Computed values

formula, method, result
"Si0.5Ge0.5/amorphous Ti0.50(Si,Ge)0.50 interface (sample 11) with Ga in place of Si at site 1 of layer 1 (neighboring atoms: 2 Ge and 2 Si)", HSE06+SOC, energy of segregation from the bulk -0.665 eV; n-SBH change 0.630 eV
"Sb for Si in the film (site 3, with 6 Ti, 1 Ge and 1 Si as neighbours) at a contact of amorphous Ti0.50(Si,Ge)0.50 on Si0.5Ge0.5, sample 9", "PET-MAD (a learned potential, unrelaxed)", energy of segregation from the bulk -0.673 eV